Simulation summary

reaction Ni(acac)2(g) + 4 SiH2Cl2(g) → NiSi2(s) + 2 CH3C(O)CHCCH2(g) + 2 SiCl2(g) + H2(g) + 4 HCl(g) + 2 H2O(g), acac: acetylacetonate
functional: CCSD(T) with measured sublimation enthalpies and rev-vdW-DF2's formation energy of the solid
ΔH(298 K) of reaction: 7.85 eV

reaction RuOF4(g) + 2 CH3CH2OH(g) → Ru(s) + 2 CH3CHO(g) + 1/2 O2(g) + 4 HF(g)
functional: CCSD(T) with measured sublimation enthalpies
ΔH(298 K) of reaction: -2.47 eV

the reaction Mo(C6H6)2(g) + 24 H2O(g) → Mo(s) + 12 CO2(g) + 30 H2(g)
functional: CCSD(T) with measured sublimation enthalpies
ΔH(298 K) of reaction: 8.51 eV

the reaction Ni(Me-amd)2(g) + 2 Al(CH3)3(g) → Ni(s) + 2 Al(Me-amd)(CH3)2(g) + 1/3 C2H2(g) + 4/3 CH4(g), Me-amd: N,N'-dimethylacetamidinate
functional: CCSD(T) with measured sublimation enthalpies
ΔH(298 K) of reaction: -3.58 eV

the reaction Ir(acac)(CO)2(g) + 19/4 O2(g) → Ir(s) + 3 CO2(g) + 4 CO(g) + 7/2 H2O(g), acac: acetylacetonate
functional: ωB97M(2) with measured sublimation enthalpies
remark: the same calculation in ωB97M-V missed its lab check
ΔH(298 K) of reaction: -17.64 eV

reaction 2 Ru(dmbd)(CO)3(g) + 3 SiH4(g) → Ru2Si3(s) + 4 CH3CCH(g) + 6 CO(g) + 8 H2(g), dmbd: 2,3-dimethylbutadiene
functional: CCSD(T) with measured sublimation enthalpies and rev-vdW-DF2's formation energy of the solid
ΔH(298 K) of reaction: 6.65 eV

reaction Mo((CH3)3CN)2(N(CH3)2)2(g) + 2 SiH3N(CH3)2(g) → MoSi2(s) + 2 CH3C(CH2)CH3(g) + 4 CH3NCH2(g) + 6 H2(g) + N2(g)
functional: ωB97M-V with measured sublimation enthalpies and rev-vdW-DF2's formation energy of the solid
remark: this method missed its lab check
ΔH(298 K) of reaction: 2.80 eV

reaction Sc(N(CH3)2)3(g) + 6 [AlH(CH3)2]2(g) → Al3Sc(s) + 9 Al(CH3)3(g) + 3 HCN(g) + 9 H2(g)
functional: ωB97M-V with measured sublimation enthalpies and rev-vdW-DF2's formation energy of the solid
remark: this method missed its lab check
ΔH(298 K) of reaction: 7.05 eV

reaction Ru(acac)3(g) + 4 SiH2I2(g) → RuSi(s) + SiI4(g) + 3 CH3CHO(g) + 2 CH3CCH(g) + 2 SiI2(g) + 3 CO(g) + 9/2 H2(g), acac: acetylacetonate
functional: ωB97M-V with measured sublimation enthalpies and rev-vdW-DF2's formation energy of the solid
remark: this method missed its lab check
ΔH(298 K) of reaction: 7.83 eV

the reaction RuH2(PF3)4(g) + Al(CH3)3(g) → RuAl(s) + 4 PF3(g) + 1/2 C2H6(g) + 2 CH4(g)
functional: ωB97M-V with measured sublimation enthalpies and rev-vdW-DF2's formation energy of the solid
remark: this method missed its lab check
ΔH(298 K) of reaction: -0.65 eV

reaction Ni(CH2CHCH2)Cp(g) + AlI3(g) → NiAl(s) + 8/5 CpH(g) + 13/10 I2(g) + 2/5 HI(g)
functional: ωB97M-V with measured sublimation enthalpies and rev-vdW-DF2's formation energy of the solid
remark: this method missed its lab check
ΔH(298 K) of reaction: 0.83 eV

reaction Ni(CH2CHCH2)2(g) + SiH3CH3(g) → NiSi(s) + 7/2 C2H2(g) + 9/2 H2(g)
functional: CCSD(T) with measured sublimation enthalpies and rev-vdW-DF2's formation energy of the solid
ΔH(298 K) of reaction: 5.85 eV